Simulation summary

| Compound | Symmetry | System | Theory | Remark | Electron affinity [eV] |
|---|---|---|---|---|---|
| SrPtPoO6 | P312 | (11-20) surface, film 8.1 angstroms in thickness | r2SCAN | doubtful: the cell isn't fully relaxed | 5.7 |